At the r2SCAN+rVV10 level, SnRb4SiS6 (space group Cm) shows an effective mass of electrons of 1.20 m_e.
According to r2SCAN, Na8GeO6 (space group P63cm) has an effective mass of electrons of 0.41 m_e.
At the r2SCAN+U level, K4U3NbO12 (space group Im-3m) shows an effective mass of electrons of 4.50 m_e.
According to r2SCAN, YAuOSe (space group Cmme) has an effective mass of electrons of 0.82 m_e.